DFT results

MACE-MPA-0+D3(BJ) (machine-learned potential) run on M'-type yttrium tantalate finished: energy relative to the P-4m2 structure = -212.5 meV/atom